Computed values

Q: What does PBEsol give for a neutral Hf vacancy in HfTi6Sn4 (R-3m) (44-atom cell)?
A: The density of states within about 0.4 eV of the Fermi level is 1.096 states/eV per atom.

Task: estimate the PBEsol result for a (112̄0)-oriented wurtsalt ZnZrN₂ surface (9.8 Å film).
Answer: electron affinity 2.27 eV

Q: What does r²SCAN give for the neutral strontium vacancy in LiSr₄Fe₃O₁₂ (Im3̄m) (40-atom cell)?
A: The mean outward shift of the defect site's first shell of neighbours is 0.053 Å and the largest shift of a host atom is 0.080 Å.

Task: estimate the LDA result for a (100)-oriented SrRh₂As₂ surface (I4/mmm) (4.0 Å film).
Answer: work function 4.69 eV

Q: What does PBEsol give for BaIrO₄ (C2/c)?
A: The volume is 16.2 Å³ per atom.

Task: estimate the r²SCAN result for Ba₃CaSr₂Fe₂O₁₂ (P4̄) (remark: doubtful).
Answer: net moment 0.40 μB per atom

Q: What does OFR2 give for AgSi₂Bi₂As (Cc) (remark: doubtful: it includes the strain energy of another functional's geometry)?
A: The energy of mixing from AgSi2As3 and AgSi2Bi3 in the Cc structure is 38.42 meV/atom.

Task: estimate the r2SCAN+rVV10 result for a 2D form of NbCo₂Te₃ (P2₁/m) (2 layers).
Answer: calculated band gap 0.00 eV

Task: estimate the WC result for a (010)-oriented Hf₃NbCN₂ surface (Imm2) (11.3 Å film).
Answer: work function 3.26 eV

Q: What does r²SCAN give for a neutral Zn-on-Sc antisite (next to 4 Al, 1 Pd and 3 Zn) in Sc4PdZnAl2 (R-3m) (32-atom cell)?
A: The density of states within about 0.4 eV of the Fermi level is 0.591 states/eV per atom.

Task: estimate the PET-OMat-S+D3(BJ) (machine-learned potential) result for LiAg₂Cl₃ (I4/mmm).
Answer: shear modulus (Hill average) 8.96 GPa, Young's modulus (Hill average) 25.18 GPa, Poisson's ratio (Hill average) 0.405, longitudinal speed of sound in a polycrystal 3.487 km/s, transverse speed of sound in a polycrystal 1.395 km/s and elastic Debye temperature 174.0 K

Q: What does AM05 give for a (010)-oriented Ca₂CdSb₂ surface (Pnma) (9.2 Å film) (remark: doubtful: it includes the strain energy of another functional's geometry)?
A: The surface energy is 0.79 J/m².

Task: estimate the r²SCAN result for InGa4BP6 (Cm).
Answer: energy of formation -0.32 eV per atom

Task: estimate the r²SCAN result for a (110)-oriented Mg₃Y₄Ru₂ surface (P2/m) (6.8 Å film).
Answer: density of states within about 0.2 eV of the Fermi level 0.696 states/eV per atom

Task: estimate the HSE06 result for a (110)-oriented ScRhCoIn surface (F4̄3m) (11.0 Å film).
Answer: calculated band gap 0.00 eV

Q: What does PBEsol give for the neutral antimony vacancy in K₂LiSb (Cmcm) (32-atom cell) (remark: doubtful: the moment doesn't fit the electron count, so bands are partly filled on this k-mesh)?
A: The net spin moment of the cell is 0.501 μB and the largest spin moment on one atom is 0.016 μB.

Q: What does r2SCAN+rVV10 give for a 2D form of WSnS₄ (C2/m) (1 layer) (remark: doubtful: it includes the strain energy of another functional's geometry)?
A: The energy of formation is -0.35 eV per atom.

Q: What does BEEF-vdW give for a (110)-oriented FeAlO₄ surface (I4₁md) (8.7 Å film) (remark: not the ground state)?
A: The ionization potential is 7.88 eV.

Q: What does LDA give for zircon-type YVO₄?
A: The mean electron mass is 1.02 electron masses.

Task: estimate the vdW-DF result for Y₃RuO₇ (C222₁) (remark: not the ground state).
Answer: calculated gap between filled and empty levels 0.148 eV

Task: estimate the r2SCAN+SOC result for a (101)-oriented Mo₄BSi surface (P4/mcc) (5.5 Å film).
Answer: density of states within about 0.2 eV of the Fermi level 0.590 states/eV per atom

Q: What does PBEsol give for a thin (110)-oriented layer of ZrAu₂ (about 10 Å thick)?
A: The work function is 4.44 eV.

Task: estimate the HSE06 result for a (100)-oriented Cs₂CuMnCl₆ surface (I4/mmm) (14.4 Å film).
Answer: largest spin moment on one atom 4.497 μB

Q: What does AM05 give for a neutral Li-on-Ti antisite in Li2TiO3 (C2/c) (36-atom cell)?
A: The net spin moment of the cell is 3 μB and the largest spin moment on one atom is 0.602 μB.